DFT results

When the reaction Si-N + NH3 → Si-NH2 + H-N of one molecule with one Si-N bond in silicon-rich hydrogenated amorphous silicon nitride (SiN:H) with 13% H (modelled as Si52N56H16) (at one 1.75 Å bond picked as typical, with the attacked Si bonded to 4 N, and the leaving N to 3 Si at angles of 118° and 127° to the bond, before the molecule comes) is calculated with r²SCAN+rVV10 (remark: the glass is a bond-switching model), the net Bader charge of the silicon atom under attack is 3.08 e and the net Bader charge on the departing N is -2.30 e.
When the reaction Si-O + H2 → Si-H + H-O of one molecule with one Si-O bond in low-k organosilicate glass (SiCOH) with a 2:3 CH3:Si ratio (Si$_{27}$C$_{18}$O$_{45}$H$_{54}$ supercell) (at one 1.64 Å bond picked for a low transition state, with the attacked Si bonded to 3 O and 1 C, and the leaving O to 2 Si at an angle of 127° to the bond, before the molecule comes) is calculated with r²SCAN+rVV10 (remark: the glass is a bond-switching model), the net Bader charge of the silicon atom under attack is 3.14 e and the net Bader charge on the departing O is -1.64 e.